Simulation summary

the gas-phase ion-pair dissociation e⁻ + TaFCl3 → TaCl3⁺ + F⁻ + e⁻ was studied in ωB97M-V//ωB97X-D3(BJ) (remark: not checked against measurements), where its thermodynamic threshold energy at 0 K equals 10.15 eV.